First-principles data

With PBE, we obtain for CCr3Fe3 (#227) a largest on-site spin moment of 0.930 μB.

With LDA, we obtain for O3ScY (#161) (uniaxial [0001] strain of -2.25%) an average volume per atom of 12 A^3/atom.

Calculations on N2WZr (#166) with PW91 yield a N(E) within ~0.2 eV of E_F of 0.475 states/eV per atom and an avg. Fermi velocity v_F of 5.940 10⁵ m/s.

Calculations on ordered Na0.5Li0.5S (#194) (uniaxial [1-100] strain of -0.8%) with RPBE (remark: doubtful: the differences between the cells may be largely numerical noise or rounding) yield a harmonic mean of the directional hole effective masses of 0.787 m_0.

Calculations on C4CrTi2Zr (#12) with PBEsol yield a net magnetic moment μ of 0.1 μB/atom.

Calculations on SrFe2HfO6 (P4/mmm) with TPSS yield a computed bandgap of 0.0 eV.

Calculations on Ge4SSeTe2 (Pm) (-2.4% biaxial strain in the (001) plane) with rev-vdW-DF2 yield an average volume per atom of 24 A^3/atom.

Calculations on Pd3Rb2Te4 (#70) with PBEsol yield an E_f of -0.6 eV per atom.

With Tersoff (force field), we obtain for ordered Ge0.25Si0.75 (#156) (-1.5% (0001) biaxial strain) an E_strain of 6.138 meV per atom and a mean in-plane stress (negative in compression) of -3.236 GPa.

Calculations on CoPtSi2 (Pm) with PET-OMat-S (machine-learned potential) yield a lowest optical phonon frequency at Γ (imaginary shown as negative) of 69.73 cm-1.

With PBE, we obtain for C3CrHfW (#156) a N(E) within ~0.2 eV of E_F of 0.311 states/eV per atom, a spin polarisation in the vicinity of the Fermi level of 17.55 %, a largest on-site spin moment of 1.976 μB, a directionally averaged bare plasma frequency of 2.988 eV, an ω_p (basal plane) of 2.961 eV and a Drude ħω_p (c-axis component) of 3.040 eV.

With PBEsol, we obtain for SnGeSSe (Pm) (-1% biaxial strain in the (001) plane) a harmonic mean of the directional hole effective masses of 0.423 m_0.